Simulation summary

r²SCAN+rVV10 predicts that a t-Hf0.5Zr0.5O2 (112) slab in vacuum (P42/nmc, 8 cation layers) (orientation given for a 3.6 Å × 3.6 Å × 5.2 Å cell, alternating hafnium and zirconium planes, biaxial strain ε = -1.5%, bare surfaces) (remark: not checked against measurements) has a layer-averaged bond length for cation layer 7 (layer 1 at the face with the higher vacuum level) of 2.109 Å and a layer-averaged bond length for cation layer 8 (layer 1 at the face with the higher vacuum level) of 2.091 Å.
r²SCAN+rVV10 predicts that an unsupported (011) nanosheet comprising 8 cationic layers of orthorhombic Pca21-ZrO2 (polar along c, each face carrying 3 HCl per 38 Å² surface cell) (remark: not checked against measurements; it may have no barrier to the lower form; only metastable) has a mean bond length in cation plane 7 from the P+ surface of 2.172 Å and a mean bond length in cation plane 8 from the P+ surface of 2.221 Å.
r²SCAN+rVV10 gives an unsupported (110) nanosheet comprising 8 cationic layers of orthorhombic Pca21-HfO2 (polar along c, each face carrying 3 HCl per 36 Å² surface cell) (remark: not checked against measurements; some molecules are loosely bound and turn easily; sensitive to the arrangement of H) a layer-averaged bond length for cation layer 7 (layer 1 at the face with the higher vacuum level) of 2.141 Å and a layer-averaged bond length for cation layer 8 (layer 1 at the face with the higher vacuum level) of 2.208 Å.